Calculations on orthorhombic bismuth nickelate [Pnma] with r2SCAN meta-GGA yield a mean atomic volume of 11.2 A^3/atom.